[DFT-PBEsol] Pd2PrAs2 in I4/mmm, (103) surface plane: workfunction = 4.04 eV
[DFT (r2SCAN)] LaPtGe2 in Immm, (105) surface: workfunction = 3.66 eV
[DFT (r2SCAN)] Ti4GeSi7 in I212121, (012) surface plane: workfunction = 4.29 eV
[DFT (r2SCAN)] Zn3Ni4Fe in P4/mmm, (110) surface plane: workfunction = 4.63 eV